S5 Se3 V4 (No. 8) | r2SCAN+D3(BJ) (remark: doubtful: it includes the strain energy of another functional's geometry) | energy of mixing from VSe2 and VS2 in the P-3m1 structure: -0.190 meV/atom
Ge2 Nb1 O8 Y1 (No. 119), Sb-on-Ge substitution (site 1 of 2), 1 out of 6 | GGA-PBEsol (remark: doubtful) | theoretical widest gap near the Fermi level: 1.437 eV
Hg1 Mg1 S2, (010) film, around 9 Å in thickness, indices relative to the ordered structure's axes, outermost Hg exchanged for Cd | GGA-PBEsol | electron affinity: 4.5 eV
Co5Cu3Al2 (Pm) | EAM (force field) | shear modulus (Hill average): 41.29 GPa | Young's modulus (Hill average): 109.3 GPa | highest zone-centre vibration of the computed cell: 391.5 cm⁻¹ | energy of mixing from Cu4Al and Co4Al in the R-3m structure: 20.34 meV/atom | Poisson's ratio (Hill average): 0.323 | longitudinal speed of sound in a polycrystal: 4.649 km/s
GdCuO2, (11-20) film, about 7 Å thick (on the ordered crystal's own axes) | HISS | magnetic moment: 1.8 μB per atom
delafossite PdCoO2 (No. 166), Lu-on-Pd substitution, 1 out of 7 | r²SCAN | substitution energy: -4.1 eV
Cu2 O3 (No. 65), neutral Cu vacancy (site 1 of 3), 30-atom simulation cell | GAM | density of states within about 0.4 eV of the Fermi level: 0.824 states/eV per atom | spin polarisation near the Fermi level: -0.66 % | net spin moment of the cell: 2.833 μB | largest spin moment on one atom: 0.163 μB
Al1 Co6 Fe5, (001) film, ~12 Å slab cut parallel to {110} of the cubic parent structure, with Ni occupying the outermost Co sites | GGA-PBEsol | density of states within about 0.2 eV of the Fermi level: 0.787 states/eV per atom | spin polarisation near the Fermi level: -57.33 % | largest spin moment on one atom: 3.019 μB
Sc2S3 (C2/c) | HSE | formation energy: -2.1 eV per atom; vs experimental value: Sc2S3 (Fddd): formation enthalpy -1171.5 kJ/mol (298 K)
Au9 Bi1 In3 Sb2 (No. 146) | SevenNet-l3i5 (machine-learned potential) (remark: doubtful: the cell and its end members may not have kept one structure) | energy of mixing from Au3InBi and Au3InSb in the P3m1 structure: -3.778 meV/atom
HfFeGe (P4/nmm) | vdW-DF-cx | density of states within about 0.2 eV of the Fermi level: 0.611 states/eV per atom
Ba2 Mg1 Sn6 (No. 164), (10-10) surface, slab thickness = 12.0 Å | MVS (remark: doubtful) | density of states within about 0.2 eV of the Fermi level: 0.293 states/eV per atom
Al2 Sr1 Te4 (No. 97) | GGA-PBEsol | volume: 32 Å³ per atom
Ag1 Ir2 Li1 O6 (No. 146), neutral Li vacancy, 40-atom simulation cell | r²SCAN | density of states within about 0.4 eV of the Fermi level: 0.671 states/eV per atom
Ag2 Al7 Ca1 La2 (No. 160) | r2SCAN-L (remark: doubtful: it includes the strain energy of another functional's geometry) | energy of mixing from Ca3Ag2Al7 and La3Ag2Al7 in the R-3m structure: 3.479 meV/atom
Cu2 Pd3 (No. 123), (001) surface, slab thickness = 9.0 Å | optB88-vdW (remark: doubtful) | work function: 5.3 eV
Pb2 Se1 Te1 (No. 141) | HSE | formation energy: -0.5 eV per atom
Ni2 P3 V4, (010) film, approximately 10 Å in thickness, {10-10}-oriented in the parent hexagonal frame, tantalum in place of the outermost vanadium | HSE | theoretical band gap: 0.0 eV
barite (BaSO4), (100) surface, slab thickness = 13.3 Å | vdW-DF3-opt1 | ionization energy: 5.3 eV
Mg2 Pt1 (No. 140) | DFT-LDA (remark: doubtful) | density of states within about 0.2 eV of the Fermi level: 0.201 states/eV per atom
Co1 Ni1 Si2 (No. 26), (010) surface, slab thickness = 17.3 Å | r²SCAN | mean distance to the nearest neighbour: 2.243 Å | distance between the film's outermost nuclei: 16.34 Å | shortest distance between two atoms: 2.192 Å
Ca1 Cl2 Hg1 O2 Pb1 (No. 8) | MACE-MPA-0 (machine-learned potential) | volume: 22 Å³ per atom
C1 Hf6 N6 Zr1 (No. 160), neutral Hf vacancy (site 3 of 6), 42-atom simulation cell | r²SCAN | density of states within about 0.4 eV of the Fermi level: 0.230 states/eV per atom
Cs2Ni3S4 (Fmmm), (110) surface, 5.0 Å film | r²SCAN | surface energy: 0.7 J/m²
D022 NbPd3, Sr-on-Nb substitution, 1 out of 9 | GGA-PBEsol | substitution energy: 0.9 eV
In3 Pt2 Y2 (No. 12) | r2SCAN+SOC | density of states within about 0.2 eV of the Fermi level: 0.656 states/eV per atom
Cs2 Se4 Sn2 Sr1 (No. 12), (010) surface, slab thickness = 8.5 Å | PBEsol+D3 (remark: doubtful: the cells may differ in a second way, such as a distortion that only some of them made, so their differences needn't come from the stated change) | ionization energy: 4.1 eV
Cd1 Hg1 Se4 Zn2 (No. 1), neutral Hg vacancy, 32-atom cell, μi = μi(pure element) | DFT-LDA (remark: doubtful: it includes the strain energy of another functional's geometry) | formation energy: 2.4 eV
Ga2 In2 Se3 Te1 (No. 6) | HSE06+D3 | theoretical band gap: 1.1 eV
Y5PtZn4 (P4/mmm), (101) surface, 10.4 Å film | r²SCAN | mean distance to the nearest neighbour: 2.934 Å | distance between the film's outermost nuclei: 9.769 Å | shortest distance between two atoms: 2.738 Å
La3ScO6 (R-3) | HSE | theoretical band gap: 5.7 eV
Sc3MnAl3Si2 (P31m), Ge substituting for Si, 1 in 6 | r²SCAN (remark: not the ground state) | net spin moment of the cell: 5.347 μB